Calculated properties

Crystal; System; Theory; p-orbital spin population in the atom's PAW sphere [electrons]
bixbyite yttrium sesquioxide; substitutional nitrogen on the oxygen site next to substitutional nitrogen on the oxygen site (N_O–N_O), charge +1, spin 1/2, about C2 symmetry, nucleus: N with 1 N at 1.38 Å and 3 Y at 2.27 to 2.48 Å, part of the defect and with the most spin, mean of 2 alike; HSE06; 0.277